DFT results

| Compound | Symmetry | Case | Method | Remark | Vacuum work function [eV] |
|---|---|---|---|---|---|
| ZrIrCoZn | F-43m | (110) surface, 4.3 Å film | r²SCAN | - | 3.95 |
| (0 1 0) SrRh2Bi2 surface | P21/m | 9.5 Å thick | MS0 | - | 3.83 |
| YCu2Si2 | - | thin film exposing the (100) face, t ≈ 8 Å, outermost Cu atoms replaced with Au | PBEsol | - | 4.42 |
| (0 0 1) In3Te surface | Pnma | 9.7 Å thick | LDA | - | 4.14 |
| (0 0 1) LaIrZn surface | Pnma | 12.3 Å thick | r2SCAN+SOC | - | 2.49 |
| PtZn3 | - | thin film exposing the (100) face, slab thickness of about 8 Å | TM | doubtful | 4.53 |
| (10-11) ThCd2 surface | P6/mmm | 15.9 Å thick | r²SCAN | - | 3.66 |
| (1 0 0) Au2In surface | Cmc21 | 4.4 Å thick | vdW-DF-cx | doubtful: the cells may differ in a second way, such as a distortion that only some of them made, so their differences needn't come from the stated change | 4.31 |
| (10-10) Fe7GaAl4 surface | P-3m1 | 7.0 Å thick | LDA | doubtful: the cells may differ in a second way, such as a distortion that only some of them made, so their differences needn't come from the stated change | 4.39 |
| (1 1 0) RhGaSb surface | F-43m | 4.3 Å thick | PBEsol | - | 4.40 |
| (1 1 0) MoCoSi surface | F-43m | 5.8 Å thick | LDA | - | 4.77 |
| CaScTiPt2 | I-4m2 | (100) surface, 8.7 Å film | rev-vdW-DF2 | - | 3.43 |
| (1 0 0) Sc4RuCo surface | I422 | 15.6 Å thick | r²SCAN | - | 2.47 |
| (11-20) LaZnAsN surface | R3m | 7.9 Å thick | PBEsol | - | 3.99 |
| (1 0 0) MgLaSn surface | P4/nmm | 18.4 Å thick | r²SCAN | - | 3.42 |
| (1 1 0) PdAl2 surface | Fm-3m | 18.7 Å thick | HSE06 | - | 4.44 |